DFT results

- monoclinic magnesium zinc mercury oxide (MgZn4HgO6) (space group C2): PBEsol+D3(BJ) volume 10.3 Å³ per atom
- Mn4Ni4BiSb3 (space group P-43m): r2SCAN density of states within about 0.4 eV of the Fermi level 0.288 states/eV per atom, shear modulus (Hill average) 52.06 GPa, Young's modulus (Hill average) 134.0 GPa, elastic constant C11 170.5 GPa, elastic constant C12 71.94 GPa, elastic constant C44 53.98 GPa
- rhombohedral Nb4Rh intermetallic (space group R-3m): PBEsol volume 16.6 Å³ per atom
- monoclinic BiSbSeTe2 (space group P2/m): r²SCAN+rVV10 energy of formation -0.27 eV per atom
- rock-salt HfC, uniaxial strain ε = +1.5% along [110]: OFR2 density of states within about 0.2 eV of the Fermi level 0.136 states/eV per atom, Drude plasma energy (mean over directions) 3.600 eV, resistivity times mean free path, ρλ (mean over directions) 26.83 10⁻¹⁶ Ω m², energy relative to the unstrained cell 3.523 meV/atom, uniaxial stress, positive in tension 6.578 GPa
- rhombohedral RuNi intermetallic (space group R-3m): TM calculated band gap 0.00 eV
- trigonal Ru2Al3 intermetallic (space group P-3m1): LDA energy of formation -0.45 eV per atom
- tetragonal copper gallium scandium telluride (Cu2GaScTe4) (space group I-4): PBEsol calculated smallest direct gap 0.939 eV
- tetragonal RuCd2 intermetallic (space group P4/mmm): PBEsol+DMFT largest lasting moment of a d shell in the paramagnet 0.359 μB, largest instantaneous moment of a d shell 1.435 μB, mass enhancement of the quasiparticles 1.485
- trigonal sodium platinum oxide (Na2PtO2) (space group P-3m1): r2SCAN (remark: without LO-TO splitting) top optical phonon 389 cm⁻¹
- trigonal magnesium mercury zinc telluride (MgHgZn2Te4) (space group P3m1): r2SCAN lowest optical phonon at the zone centre (negative if imaginary) 23.45 cm⁻¹
- trigonal calcium copper sulfide (CaCu2S2) (space group P-3m1): AFQMC cohesive energy 4.067 eV/atom
- tetragonal WCo3Al2 intermetallic (space group P4/mmm), ε_biax = +1.5% in the (001) plane, all other strains zero: r²SCAN+rVV10 calculated band gap 0.00 eV
- B2 PtSc: PET-OMAD-S (machine-learned potential) longitudinal speed of sound in a polycrystal 4.078 km/s, transverse speed of sound in a polycrystal 1.882 km/s, elastic Debye temperature 244.0 K [experiment: Debye temperature 227 K (CsCl type, calorimetric, extrapolated to 0 K)]
- cubic TiSiO4 (space group F-43m), ε_biax = +1.5% in the (001) plane: WC energy relative to the unstrained cell 2.331 meV/atom, mean in-plane stress, positive in tension 1.269 GPa
- rhombohedral AlB3As4 (space group R3m), under 5 GPa pressure: r2SCAN lattice constant a 3.473 Å, lattice constant c 34.92 Å, density 4.904 g/cm³, mean distance to the nearest neighbour 2.087 Å, shortest distance from As to its first shell of neighbours 2.048 Å, longest distance from As to its first shell of neighbours 2.284 Å